Within r²SCAN, orthorhombic ordered Ga₀.₂Al₀.₈As₀.₈Sb₀.₂ (space group Imm2) is found to have an electron effective mass m* of 0.36 m0.
Li2CaMgCl6 (space group R3) was studied in r2SCAN+D3(BJ) (remark: doubtful), where its electron effective mass m* equals 1.30 m0.
monoclinic PbSn₂GeSe₂Te₂ (space group Pm) was studied in TM (remark: doubtful), where its electron effective mass m* equals 0.28 m0.
Within r²SCAN, monoclinic HgCs₂GeS₄ (space group C2) is found to have an electron effective mass m* of 0.50 m0.
Within r2SCAN+rVV10, tetragonal In₄CsI₅ (space group I4/m) is found to have an electron effective mass m* of 0.44 m0.
RbPbSbBr6 (space group P312) was studied in LDA (remark: doubtful: it relaxed to a cell whose proportions differ from the given one's by over 8%), where its electron effective mass m* equals 0.46 m0.
Within HSE12, tetragonal Co₂AgBO₄ (space group I4̄2m) (remark: not the ground state) is found to have an electron effective mass m* of 0.37 m0.
Within HSE, monoclinic Al₂CdBa₂O₆ (space group C2/m) is found to have an electron effective mass m* of 0.37 m0.